Computed values

crystal	system	functional	remark	result
the reaction cyclo[CH2CH2CH2CH2CH]* → cyclo[CH2CH2CH2CHCH]* + H* on Mo/Si-terminated tetragonal MoSi2(110)	-	rev-vdW-DF2	not checked against measurements	reaction energy (each species adsorbed separately) -0.02 eV
Mo(CH2CHCHCH2)3* fragmentation step giving Mo(CH2CHCHCH2)2* + CH2CHCHCH2* on an Mo(110) slab	-	RPBE//rev-vdW-DF2	this method puts whole depositions too far uphill	reaction energy (each species adsorbed separately) -0.56 eV
reaction Ni(CH3CH(CH2)CH3)Cl* + H* → NiCl* + CH3CH(CH3)CH3* on Al-terminated Ni2Al3(10-11)	-	r2SCAN+rVV10//rev-vdW-DF2	this method puts whole depositions too far uphill	reaction energy (each species adsorbed separately) 0.17 eV
Ru(PF3)5(ads) → Ru(PF3)4(ads) + PF3(ads) on I-covered Ru(0001), initial I coverage 2.5 atoms nm⁻²	surface cell area 1.59 nm²	r2SCAN+rVV10//rev-vdW-DF2	this method puts whole depositions too far uphill; an adsorbed state may be short-lived; the layer rearranges into a lower form than its reference; the layer has a lower arrangement that the search missed; the search may have missed a lower arrangement of the layer	reaction energy (each species adsorbed separately) -3.50 eV
the reaction AlBr2Cl* → AlBrCl* + Br* on Al-terminated D023-ZrAl3(110)	-	rev-vdW-DF2	this method puts whole depositions too far uphill	reaction energy (each species adsorbed separately) -0.09 eV
reaction SiH3CH3* → CH3* + SiH3* on Si-terminated NiSi2(111) whose surface already holds 5.2 CH2CHCH2 per nm²	surface cell area 1.15 nm²	rev-vdW-DF2	not checked against measurements; the surface itself rearranges; the layer has a lower arrangement that the search missed; the search may have missed a lower arrangement of the layer	reaction energy (each species adsorbed separately) 0.14 eV
reaction SiH3CH3* → SiH2CH3* + H* on Si-terminated CoSi2(111) precovered with 1.3 iPr-amd per nm²	1.49 nm² cell, iPr-amd: N,N'-diisopropylacetamidinate	RPBE//rev-vdW-DF2	not checked against measurements	reaction energy (each species adsorbed separately) 0.22 eV
otherwise clean Si(001)-2×1, with its top layer of Ge	reaction Ga(C2H5)2* → GaC2H5* + H* + C2H4(g) (β-hydride elimination; the group's β H atom goes to a surface Ge atom that is three or more bonds from its site) at the two atoms of one dimer (Ge-Ga(C2H5)2 and Ge-H), 2.36 nm² cell	rev-vdW-DF2//r2SCAN+rVV10	not checked against measurements; the surface rearranged as it relaxed	reaction energy (to the separated products) 0.61 eV; reaction energy (to the adsorbed products, before desorption) 0.24 eV; desorption energy of the gaseous product 0.37 eV
reaction Rh(C2H4)2(Cp)* → Rh(cyclo[CCHCHCHCH])(C2H4)2* + H* on Rh(100)	-	optB88-vdW//rev-vdW-DF2	this method puts whole depositions too far uphill; an adsorbate's ring lies on the surface, and has nearly left its metal	reaction energy (each species adsorbed separately) -0.64 eV
surface decomposition of AlCl2* to AlCl* + Cl* on the Al termination of NiAl(100)	-	optB88-vdW//rev-vdW-DF2	this method puts whole depositions too far uphill	reaction energy (each species adsorbed separately) -0.57 eV
HfSiO4 in the amorphous state	reaction Si-O + H2S → Si-SH + H-O of one molecule with one Si-O bond, scission of one typical 1.65 Å bond, first shell of attacked Si: 4 O, of departing O: 1 Si + 2 Hf, O-centered angles involving this bond 95° and 127°	r2SCAN on r2SCAN+rVV10 geometries	the same calculation in r2SCAN+rVV10 missed its lab check on reaction energies; a learned potential made the glass; other bonds change too; the search is unsure in glasses with a metal; the molecule splits at another bond first	reaction energy (from the free gas and the empty glass, negative if favourable) 2.15 eV
amorphous Si3N4 functionalized with NH2 (4.3/nm²) and NH (4.3/nm²)	etch step (*N)SiF3 + HF(g) → *NH + SiF4(g) (HF breaking the last Si-N back bond; once the site has reacted with 2 HF; the site also has a dative bond to *NH2), attack on the 1.73 Å bond of Si, initially 1.61, 1.61 and 1.63 Å from its three F neighbours and 1.73 and 2.15 Å from its two N neighbours, 1.16 nm² slab cell	r2SCAN+rVV10	not checked against measurements; its edge-sharing tetrahedra may be unusually reactive; one patch of a glass that a learned potential made; one site of one small amorphous model; the surface is metastable, as it has a lower form	reaction energy (from the separated reactants to the separated products) -0.49 eV; reaction energy (from the separated reactants to the adsorbed products, before desorption) -1.18 eV; desorption energy of the gaseous product 0.69 eV
amorphous SiC:H with a hydrogen content of 42 at.% (simulation cell Si40C44H60)	reaction Si-C + HBr → Si-Br + H-C of one molecule with one Si-C bond, at one 1.88 Å bond picked as typical, with the attacked Si bonded to 3 C and 1 Si, and the leaving C to 2 H and 2 Si at angles of 101°, 113° and 116° to the bond	r2SCAN on r2SCAN+rVV10 geometries	the same calculation in r2SCAN+rVV10 missed its lab check on reaction energies; the glass is a bond-switching model	reaction energy (from the free gas and the empty glass, negative if favourable) 0.62 eV
H-terminated Ge(111) (one H per surface Ge atom)	etch step (*Ge)GeF3 + HF(g) + HF(g) → *GeH + GeF4(g) + HF(g) (HF breaking the last Ge-Ge back bond, with a second HF as the proton's relay; once the site has reacted with 2 HF), 1.25 nm² surface cell	HSE06-D3(BJ)//r2SCAN+rVV10 with a ωB97M-V cluster correction	not checked against measurements; may include the relief of strain in an etched pit; other bonds change too; the product probably lies well above its usual form	reaction energy (from the separated reactants to the separated products) 1.29 eV
CH4* → CH3* + H* on an Al3Sc(111) slab (Al/Sc-terminated) with a preadsorbed CH3 coverage of 8.6 nm⁻²	surface cell area 1.16 nm²	optB88-vdW//rev-vdW-DF2	not checked against measurements	reaction energy (each species adsorbed separately) 0.85 eV
CH3CH2OH* → CH3CH2O* + H* on Ir(111) precovered with 7.8 CO/nm²	surface cell area 1.03 nm²	rev-vdW-DF2	not checked against measurements; the layer rearranges into a higher form than its reference, and a lower one may exist	reaction energy (each species adsorbed separately) 0.19 eV
clean Si0.5Ge0.5(001)-(2×1) surface, pseudomorphically strained to Si (−2.0% strain)	reaction N (adatom) + Si (top layer) → N (top layer) + Si (adatom) (an adatom's exchange into the top layer), 2.36 nm² surface cell	r2SCAN+rVV10	not checked against measurements; a bare dimer is flat rather than buckled in some state; one random arrangement of the alloy	reaction energy 0.72 eV
SiH3Cl* → SiH3* + Cl* on Br-precovered, Si-terminated TaSi2(10-12) (7.9 Br/nm²)	surface cell area 1.53 nm²	optB88-vdW//rev-vdW-DF2	not checked against measurements; the surface itself rearranges; an adsorbed state may be short-lived; the layer rearranges into a lower form than its reference; the layer has a lower arrangement that the search missed; may include a further rebuilding of the surface	reaction energy (each species adsorbed separately) 1.17 eV
surface reaction CH3CH(a) → CH3(a) + CH(a) on (Sc,Si)-terminated ScSi(010) in the c < a < b axis convention	-	RPBE//rev-vdW-DF2	not checked against measurements	reaction energy (each species adsorbed separately) -0.44 eV
Ta(CH3O)4(NH)* → Ta(CH3O)4N* + H* on the N-terminated ε-TaN(10-11) surface	-	rev-vdW-DF2	this method puts whole depositions too far uphill	reaction energy (each species adsorbed separately) -0.82 eV
Y2Si2O7 in the amorphous state	reaction Si-O + HF → Si-F + H-O of one molecule with one Si-O bond, at one 1.57 Å bond between the attacked Si (bonded to 4 O) and the leaving O (bonded to 1 Si and 2 Y, at 125° and 140° to the bond), selected for its low transition state	PBE0-D3(BJ) on r2SCAN+rVV10 geometries	the same calculation in r2SCAN+rVV10 missed its lab check on reaction energies; a learned potential made the glass; other bonds change too; the search is unsure in glasses with a metal; the attacked bond doesn't fully break	reaction energy (from the free gas and the empty glass, negative if favourable) -0.41 eV
GaF3(01-12) at its fivefold site	ligand transfer F* + AlCl(CH3)2 → Cl* + AlF(CH3)2, which hands Cl to a top Ga atom (originally bonded to 5 F; already with 1 Cl in place of as many F), 2.01 nm² cell	ωB97M-V//r2SCAN+rVV10	not checked against measurements; other bonds change too; the ligand ends on another atom	reaction energy (from the separated reactants to the separated products) -0.66 eV
CoCl2* → CoCl* + Cl* on Co-precovered Al/Co-terminated CoAl(110) (17.6 Co/nm²)	surface cell area 0.91 nm²	r2SCAN+rVV10//rev-vdW-DF2	this method puts whole depositions too far uphill; the energy of spin polarization is rev-vdW-DF2's; it may split as it lands; an adsorbed state may be short-lived; the slab's lower magnetic state isn't used; may be off by tenths of an eV, from the treatment of spin	reaction energy (each species adsorbed separately) -0.35 eV
dissociation step *SiCl3CH3 → *CH3 + *SiCl3 on the (0001) facet of Ti5Si3 terminated by both Si and Ti	-	RPBE//rev-vdW-DF2	not checked against measurements; the program warned about an electronic state	reaction energy (each species adsorbed separately) -1.95 eV